Computed values

Crystal & Space group & Functional & Result \\
\hline
Ca3 Ga4 O9 & Cmm2 & DFT-r2SCAN & mean onsite force constant of the calcium atoms 123 N/m; mean onsite force constant of the gallium atoms 384 N/m; mean onsite force constant of the oxygen atoms 224 N/m \\
half-Heusler ScNiBi & F$\bar{4}$3m & DFT-r2SCAN & mean onsite force constant of the scandium atoms 116 N/m; mean onsite force constant of the nickel atoms 109 N/m; mean onsite force constant of the bismuth atoms 156 N/m \\
spinel CdIn$_2$O$_4$ & - & DFT-r2SCAN & mean onsite force constant of the cadmium atoms 137 N/m; mean onsite force constant of the indium atoms 270 N/m; mean onsite force constant of the oxygen atoms 178 N/m \\
F6 Fe1 Mg2 & P4$_2$/mnm & r2SCAN+U & mean onsite force constant of the magnesium atoms 192 N/m; mean onsite force constant of the iron atoms 202 N/m; mean onsite force constant of the fluorine atoms 121 N/m \\
monoclinic LaVO$_4$ & - & DFT-r2SCAN & mean onsite force constant of the lanthanum atoms 155 N/m; mean onsite force constant of the vanadium atoms 812 N/m; mean onsite force constant of the oxygen atoms 231 N/m \\
Ga1 O6 Rh1 Sr3 & R$\bar{3}$c & DFT-r2SCAN & mean onsite force constant of the strontium atoms 127 N/m; mean onsite force constant of the gallium atoms 195 N/m; mean onsite force constant of the rhodium atoms 580 N/m; mean onsite force constant of the oxygen atoms 169 N/m \\
Gd2 Ir1 O6 & P2$_1$2$_1$2$_1$ & DFT-r2SCAN & mean onsite force constant of the gadolinium atoms 191 N/m; mean onsite force constant of the iridium atoms 741 N/m; mean onsite force constant of the oxygen atoms 199 N/m \\
Ni2 Sb1 Zr1 & P6$_3$/mmc & DFT-r2SCAN & mean onsite force constant of the nickel atoms 99 N/m; mean onsite force constant of the zirconium atoms 132 N/m; mean onsite force constant of the antimony atoms 183 N/m \\
Zn8Se7S & F-43m & DFT-r2SCAN & mean onsite force constant of the zinc atoms 100 N/m; mean onsite force constant of the selenium atoms 144 N/m; mean onsite force constant of the sulfur atoms 134 N/m \\
MgGeSb2 & I-42d & r2SCAN+rVV10 & mean onsite force constant of the magnesium atoms 81 N/m; mean onsite force constant of the germanium atoms 150 N/m; mean onsite force constant of the antimony atoms 126 N/m \\
Rh3 Te2 & Cmcm & DFT-r2SCAN & mean onsite force constant of the rhodium atoms 115 N/m; mean onsite force constant of the tellurium atoms 156 N/m \\
Rh1 S3 Sb1 & Pnma & DFT-r2SCAN & mean onsite force constant of the rhodium atoms 268 N/m; mean onsite force constant of the antimony atoms 116 N/m; mean onsite force constant of the sulfur atoms 147 N/m \\
Br6 Na3 Sc1 & P$\bar{3}$1c & r2SCAN+rVV10 & mean onsite force constant of the sodium atoms 32 N/m; mean onsite force constant of the scandium atoms 136 N/m; mean onsite force constant of the bromine atoms 55 N/m \\
Na2Zn(OH)4 & P21/c & DFT-r2SCAN & mean onsite force constant of the sodium atoms 59 N/m; mean onsite force constant of the zinc atoms 200 N/m; mean onsite force constant of the oxygen atoms 351 N/m; mean onsite force constant of the hydrogen atoms 272 N/m \\
Ag1 B4 F1 O6 & C2 & r2SCAN+rVV10 & mean onsite force constant of the silver atoms 50 N/m; mean onsite force constant of the boron atoms 640 N/m; mean onsite force constant of the oxygen atoms 471 N/m; mean onsite force constant of the fluorine atoms 204 N/m \\
rock-salt InP & Fm-3m & DFT-r2SCAN & mean onsite force constant of the indium atoms 72 N/m; mean onsite force constant of the phosphorus atoms 72 N/m \\
F2 Ge1 O1 & Pnna & r2SCAN+rVV10 & mean onsite force constant of the germanium atoms 657 N/m; mean onsite force constant of the oxygen atoms 319 N/m; mean onsite force constant of the fluorine atoms 193 N/m \\
Al1 Ni2 Tm2 & Immm & DFT-r2SCAN & mean onsite force constant of the thulium atoms 98 N/m; mean onsite force constant of the nickel atoms 79 N/m; mean onsite force constant of the aluminum atoms 117 N/m \\
Be1 Ge1 Sb2 & I$\bar{4}$2d & r2SCAN+rVV10 & mean onsite force constant of the beryllium atoms 116 N/m; mean onsite force constant of the germanium atoms 164 N/m; mean onsite force constant of the antimony atoms 156 N/m \\
Al1 B1 Mg2 O5 & Pbam & DFT-r2SCAN & mean onsite force constant of the magnesium atoms 210 N/m; mean onsite force constant of the aluminum atoms 295 N/m; mean onsite force constant of the boron atoms 639 N/m; mean onsite force constant of the oxygen atoms 317 N/m \\
C$_4$H$_8$CuF$_2$N$_2$O$_2$ & P2$_1$/c & r2SCAN+rVV10 & mean onsite force constant of the nitrogen atoms 611 N/m; mean onsite force constant of the hydrogen atoms 236 N/m; mean onsite force constant of the copper atoms 225 N/m; mean onsite force constant of the carbon atoms 815 N/m; mean onsite force constant of the oxygen atoms 556 N/m; mean onsite force constant of the fluorine atoms 86 N/m \\
B3 Ti2 & Cmcm & DFT-r2SCAN & mean onsite force constant of the titanium atoms 275 N/m; mean onsite force constant of the boron atoms 273 N/m \\
Ag2MnGeTe4 & I-42m & r2SCAN+rVV10 & mean onsite force constant of the silver atoms 58 N/m; mean onsite force constant of the manganese atoms 79 N/m; mean onsite force constant of the germanium atoms 148 N/m; mean onsite force constant of the tellurium atoms 108 N/m \\
Y2Ag2Te3Se & Cm & r2SCAN+rVV10 & mean onsite force constant of the silver atoms 37 N/m; mean onsite force constant of the yttrium atoms 98 N/m; mean onsite force constant of the tellurium atoms 97 N/m; mean onsite force constant of the selenium atoms 86 N/m \\
Rh2O3 & Pbcn & DFT-r2SCAN & mean onsite force constant of the rhodium atoms 450 N/m; mean onsite force constant of the oxygen atoms 271 N/m \\
Er2(C2O4)(HPO3)2·4H2O & P-1 & DFT-r2SCAN & mean onsite force constant of the erbium atoms 246 N/m; mean onsite force constant of the hydrogen atoms 248 N/m; mean onsite force constant of the carbon atoms 915 N/m; mean onsite force constant of the phosphorus atoms 986 N/m; mean onsite force constant of the oxygen atoms 437 N/m \\
Cu1 K1 O1 & I4/mmm & DFT-r2SCAN & mean onsite force constant of the potassium atoms 43 N/m; mean onsite force constant of the copper atoms 200 N/m; mean onsite force constant of the oxygen atoms 192 N/m \\
As1 Ca3 Cl3 & Pm$\bar{3}$m & r2SCAN+rVV10 & mean onsite force constant of the calcium atoms 82 N/m; mean onsite force constant of the arsenic atoms 128 N/m; mean onsite force constant of the chlorine atoms 44 N/m \\
Ba2 Se3 Zn1 & Pnma & r2SCAN+rVV10 & mean onsite force constant of the barium atoms 71 N/m; mean onsite force constant of the zinc atoms 81 N/m; mean onsite force constant of the selenium atoms 82 N/m \\
Cs4 F12 Mn2 Pd1 & I4$_1$/amd & r2SCAN+U & mean onsite force constant of the cesium atoms 38 N/m; mean onsite force constant of the manganese atoms 430 N/m; mean onsite force constant of the palladium atoms 330 N/m; mean onsite force constant of the fluorine atoms 108 N/m \\
C1 Co2 Mo4 & Fd$\bar{3}$m & DFT-r2SCAN & mean onsite force constant of the molybdenum atoms 214 N/m; mean onsite force constant of the cobalt atoms 167 N/m; mean onsite force constant of the carbon atoms 259 N/m \\
Li6Sr3Nb2O11 & Pmma & DFT-r2SCAN & mean onsite force constant of the lithium atoms 73 N/m; mean onsite force constant of the strontium atoms 141 N/m; mean onsite force constant of the niobium atoms 536 N/m; mean onsite force constant of the oxygen atoms 181 N/m \\